- hexagonal InN (indium nitride) (P63mc, hexagonal), (10-10) IDB*: r2SCAN meta-GGA (remark: not checked against measurements) fault energy 209 mJ/m²
- cubic ZnS (zinc sulphide) (F-43m, cubic), CTB on (111), rotational twin: r²SCAN with an RPA correction (remark: not checked against measurements) fault energy 2.8 mJ/m²
- cubic Ni3Ga (Pm-3m, cubic), APB on (001), rigid-body shift (1/2)[110]: RPBE on r²SCAN geometries (remark: the same calculation in r2SCAN missed its lab check) fault energy -26.1 mJ/m²
- BeO (P63mc), inclusion of four cubically stacked layers on (0001), both faces together: PBEsol on r²SCAN geometries (remark: not checked against measurements) fault energy 144 mJ/m²